Compound  System  Method  Remark  Result
amorphous Ga-Zn oxide (Ga:Zn = 2:1)  O atom (bonded to 2 Ga and 1 Zn at 1.84 to 2.07 Å), defect-free, quenched sample 8  r²SCAN with semicore states  such values missed their lab check; a learned potential made the glass; the sign means little, as η is near 1  ¹⁷O quadrupolar coupling constant C_Q -4.92 MHz
amorphous InGaO_x (In/Ga = 1/5)  O atom (bonded to 1 In and 2 Ga at 1.84 to 2.12 Å), defect-free, melt-quenched sample 7  r²SCAN with semicore states  such values missed their lab check; a learned potential made the glass  ¹⁷O quadrupolar coupling constant C_Q 3.57 MHz
amorphous InGaZnO_x (In/Ga/Zn molar ratio 3/2/1)  O atom (bonded to 3 In and 1 Ga at 1.79 to 2.59 Å), defect-free, melt-quenched sample 4  r²SCAN with semicore states  such values missed their lab check; a learned potential made the glass  ¹⁷O quadrupolar coupling constant C_Q -3.17 MHz
amorphous InGaZnO_x (In/Ga/Zn molar ratio 3/1/1)  O atom (bonded to 2 In and 1 Ga; 3.19 Å from the defect) at an O vacancy holding one H (charge +1; as H on metal; the missing O was bonded to 3 In and 1 Zn; nearest metals In at 2.1 Å, In at 2.2 Å, Zn at 2.6 Å, In at 2.7 Å and Zn at 2.9 Å)  LAK on r²SCAN geometries  such values missed their lab check; a learned potential made the glass  ¹⁷O quadrupolar coupling constant C_Q 5.07 MHz
amorphous InGaZnO_x (In/Ga/Zn molar ratio 2/1/3)  O atom (bonded to 1 In, 1 Ga and 2 Zn; 3.12 Å from the defect) at an O vacancy holding one H (charge -1; as H on metal; the missing O was bonded to 2 In and 2 Zn; nearest metals In at 2.2 Å, In at 2.3 Å, Zn at 2.4 Å, Ga at 2.9 Å and Zn at 3.0 Å)  r²SCAN  such values missed their lab check; a learned potential made the glass; it may ionize in a larger cell; metals trap two of the electrons, and in HSE06 such forms are almost never as stable as charge +1  ¹⁷O quadrupolar coupling constant C_Q 3.10 MHz; asymmetry parameter of the nuclear quadrupole interaction 0.25
amorphous GaZnO_x (Ga/Zn = 1/5)  O atom (bonded to 1 Ga and 3 Zn at 1.87 to 2.27 Å), defect-free, melt-quenched sample 5  r²SCAN with semicore states  such values missed their lab check; a learned potential made the glass  ¹⁷O quadrupolar coupling constant C_Q -3.31 MHz
amorphous InGaZnO4 cooled from the melt at 3 K/ps  O atom (bonded to 1 In, 1 Ga and 1 Zn; 3.02 Å from the defect) at an O vacancy holding one H (charge -1; as H on metal; the missing O was bonded to 1 In, 1 Ga and 1 Zn; nearest metals Zn at 1.7 Å, In at 2.0 Å, Ga at 2.6 Å, Ga at 3.4 Å and Ga at 3.6 Å)  LAK on r²SCAN geometries  such values missed their lab check; a learned potential made the glass; metals trap two of the electrons, and in HSE06 such forms are almost never as stable as charge +1  ¹⁷O quadrupolar coupling constant C_Q 5.03 MHz
amorphous GaZnO_x (Ga/Zn = 1/2)  O atom (bonded to 1 Ga and 2 Zn; 2.82 Å from the defect) at an O vacancy holding one H (charge +1; as H on metal; the missing O was bonded to 1 Ga and 2 Zn; nearest metals Ga at 1.8 Å, Zn at 1.9 Å, Zn at 2.4 Å, Zn at 3.3 Å and Zn at 3.4 Å)  LAK on r²SCAN geometries  such values missed their lab check; a learned potential made the glass  ¹⁷O quadrupolar coupling constant C_Q 4.28 MHz
amorphous InZnO_x (In/Zn = 1/5)  O atom (bonded to 4 Zn; 2.62 Å from the defect) at interstitial H (charge -1; as H on metal; nearest metals Zn at 1.6 Å, In at 1.9 Å, Zn at 2.2 Å, Zn at 3.1 Å and In at 3.2 Å)  LAK on r²SCAN geometries  such values missed their lab check; a learned potential made the glass; usually not the lowest form at this charge; includes a lasting rearrangement of the glass; the sign means little, as η is near 1  ¹⁷O quadrupolar coupling constant C_Q -2.34 MHz
amorphous InGaZnO_x (In/Ga/Zn molar ratio 4/1/1)  O atom (bonded to 3 In and 1 Ga; 3.27 Å from the defect) at an O vacancy (charge 0; the missing O was bonded to 3 In and 1 Zn; nearest metals In at 1.9 Å, In at 2.2 Å, Zn at 2.5 Å, In at 2.6 Å and Ga at 3.2 Å)  HSE06 on r²SCAN geometries  such values missed their lab check; a learned potential made the glass; the sign means little, as η is near 1  ¹⁷O quadrupolar coupling constant C_Q 2.20 MHz
amorphous In-Zn oxide (In:Zn = 1:2)  O atom (bonded to 4 Zn; 3.66 Å from the defect) at an O vacancy holding one H (charge +1; as H on metal; the missing O was bonded to 4 Zn; nearest metals Zn at 1.8 Å, Zn at 1.8 Å, Zn at 2.0 Å, Zn at 2.4 Å and Zn at 3.1 Å)  r²SCAN  such values missed their lab check; a learned potential made the glass  ¹⁷O quadrupolar coupling constant C_Q 2.61 MHz; asymmetry parameter of the nuclear quadrupole interaction 0.68
amorphous InGaZnO_x (In/Ga/Zn molar ratio 2/1/1)  O atom (neighbours Ga at 1.88 Å (which has 4 O), Ga at 2.01 Å (4 O), Zn at 2.07 Å (4 O), In at 2.24 Å (5 O); 2.52 Å from the defect) at an O vacancy (charge +2; the missing O was bonded to 2 Ga and 1 Zn; nearest metals Ga at 1.8 Å, Zn at 1.9 Å, Ga at 2.7 Å, Ga at 2.7 Å and Ga at 3.4 Å)  LAK on r²SCAN geometries  such values missed their lab check; a learned potential made the glass  ¹⁷O quadrupolar coupling constant C_Q 3.15 MHz; asymmetry parameter of the nuclear quadrupole interaction 0.60